Within GGA-PBEsol, the band of the O-H stretch of hydrogen-bonded OH bonded to Hf (one mode per cell) at the reacting site after the step O-Hf(C5H5)(NMe2)(OH)* + H2O → O-Hf(C5H5)(OH)2* + HNMe2 (earlier: HfCp(NMe2)3 binds at O-H and loses NMe2 as HNMe2, then H2O replaces the grafted group's NMe2 with OH, releasing HNMe2) on alpha-cristobalite SiO₂ (101) surface carrying 4.9 × 10¹⁴ single silanols/cm² (computational cell 1.6 nm² in area) (remark: the product may have lower forms) is found to have a ⟨d⟩ of the stretching bonds of 0.987 Å.